With r2SCAN, we obtain for TaN (P-62m) (ε-phase, tensile loading axis [2-1-10], lateral and shear stresses relaxed) a transverse strain ε_[0001] under an applied tensile strain of 1% of -0.2 %, a transverse strain ε_[0001] under an applied tensile strain of 2.5% of -0.4 %, a transverse strain ε_[0001] under an applied tensile strain of 5% of -0.7 %, a transverse strain ε_[0001] under an applied tensile strain of 7.5% of -1.0 %, a transverse strain ε_[0001] under an applied tensile strain of 10% of -1.3 % and a transverse strain ε_[0001] under an applied tensile strain of 12.5% of -1.5 %.
With HISS, we obtain for an As atom occupying an O lattice site in monoclinic ZrO2 (O site in a shell of 3 Zr, mean radius 2.09 Å, charge states +5 and +4 with net moments of 0 μB and 1 μB respectively, the +4 state being metastable) (remark: it has rearranged away from the named sites; one charge is never the lowest (negative U); from an extrapolated curve; such barriers missed their lab check, and real ones can be far lower) a ΔE_b for electron capture, q = +5 (classical, from potential energy curves along the configuration coordinate) of 0.77 eV.
With HSE06 ΔSCF on r2SCAN geometries, we obtain for F on C's site next to Ti on Si's site in 4H-SiC (P63mc) (4H polytype, charge +1, on the C site with 4 Si at 1.88 to 1.90 Å and the Si site with 4 C at 1.88 to 1.89 Å, atom: F with 2 Si at 1.85 Å and 1 Ti at 2.14 Å, part of the defect) (remark: such values missed their lab check, which had only other elements) a F 1s core-level binding energy shift relative to substitutional F on the C site in charge state +1 of 0.48 eV.
With r2SCAN, we obtain for substitutional Mg on the Co site at the coincidence-site interface of Si-terminated CoSi2(111) and β-Si3N4(0001) (A = 0.49 nm² per solute, coincidence lattice of 4:1 surface meshes, azimuthal rotation 0°, Si3N4 strained by -1.2% and -1.2%) (remark: not checked against measurements; an idealized interface, with no sites tried inside the Si3N4; depends on the coverage, as the cell is narrow; the solute relaxes over 1 Å off that site) a segregation energy from its most stable form, off the lattice sites beside an empty Co site, in bulk CoSi2 (negative if bound) (most stable site) of -2.12 eV.